amorphous InGaZnO4 of low density (4.75 g/cm³), O atom (bonded to 2 In, 1 Ga and 1 Zn at 1.87 to 2.46 Å), defect-free, quenched sample 3 | HSE06 on r2SCAN geometries (remark: such values missed their lab check; a learned potential made the glass) | C_Q (e²qQ/h) of ¹⁷O: 4.22 MHz